r2SCAN+rVV10 run on shorted Hf₀.₅Zr₀.₅O₂-based FeCAP (Pca21 phase, (111) orientation) with Pt(111) electrodes, 6 cation planes thick, ordered alloy, fcc Pt strained to fit the film, abrupt single-domain model, polarization counted from cubic fluorite, polarized from bottom to top, with one O vacancy just under cation plane 3 from the bottom (by its place in the cubic fluorite), on a site that is threefold in the bulk, one per 45 Å², neutral cell (remark: not checked against measurements; an electrode reconstructed; the defect may be spread over several sites) finished: number of electrons that the defect gives the bottom electrode's own atoms (Bader) = 0.99, number of electrons that the defect gives the top electrode's own atoms (Bader) = 0.00
r2SCAN+rVV10 run on ferroelectric o-phase (Pca21) ZrO₂ (111) layer between two grounded Ru (0001) contacts, 6 cation planes thick, hcp Ru strained to fit the film, abrupt single-domain model, polarization counted from cubic fluorite, polarized from bottom to top, with one O vacancy just under cation plane 2 from the bottom (by its place in the cubic fluorite), on a site that is fourfold in the bulk, one per 46 Å², neutral cell (remark: not checked against measurements; the defect may be spread over several sites) finished: number of electrons that the defect gives the bottom electrode's own atoms (Bader) = 1.00, number of electrons that the defect gives the top electrode's own atoms (Bader) = -0.07